{"compound": "SrAuP", "space_group": "P-6m2, hexagonal", "method": "DFT-PBEsol", "B0 [GPa]": 73}
{"compound": "TlInCl4Br2", "space_group": "P1, triclinic", "method": "PET-OMat-S+D3(BJ) (machine-learned potential)", "B0 [GPa]": 13}
{"compound": "ZrV2Ru3", "space_group": "P4/mmm", "method": "DFT-PBEsol", "B0 [GPa]": 231}
{"compound": "SrMn2Bi2", "space_group": "P-3m1", "method": "DFT-HSE06", "remark": "not the ground state", "B0 [GPa]": 38}